DFT results

| Crystal | Space group | Case | Functional | Remark | Smallest-magnitude principal component of A(⁸⁹Y) [MHz] | ⁸⁹Y HFC principal value (middle in magnitude) [MHz] | ⁸⁹Y hyperfine A-tensor eigenvalue of largest magnitude [MHz] |
|---|---|---|---|---|---|---|---|
| monoclinic HfO2 | P21/c, No. 14 | Y–Zr defect pair (Y_Hf–Zr_Hf), charge 0, spin 1/2, about C1 symmetry, nucleus: Y with 7 O at 2.16 to 2.37 Å, part of the defect, 2.37 Å from the atom with the most spin | HSE | the isotropic part lacks core polarization | 2.50 | 2.80 | 3.05 |
| AlN | - | Y–Y defect pair (Y_Al–Y_Al), charge -1, spin 1/2, about Cs symmetry, nucleus: Y with 5 N at 2.15 to 3.03 Å, part of the defect and with the most spin, mean of 2 alike | HSE | hardly checked against measurements for such a metal; the orbital term is left out, and may be large; the isotropic part lacks core polarization | -36.8 | -38.9 | -71.0 |
| C-type Y2O3 | - | vacancy–H defect pair (V_Y–H_i), charge -1, spin 1/2, on the Y site with 6 O at a mean 2.28 Å, about C1 symmetry, nucleus: Y with 6 O at 2.21 to 2.35 Å, 2.34 Å from the atom with the most spin | HSE | this charge is never the stable one; the isotropic part lacks core polarization | 5.98 | 6.19 | 6.58 |
| ZrSiO4 | I41/amd, No. 141 | N–Y defect pair (N_O–Y_Zr), charge 0, spin 1, about Cs symmetry, nucleus: Y with 7 O at 2.20 to 2.38 Å and 1 N at 2.69 Å, part of the defect, 2.69 Å from the atom with the most spin | HSE | the isotropic part lacks core polarization | -1.73 | 1.79 | 1.81 |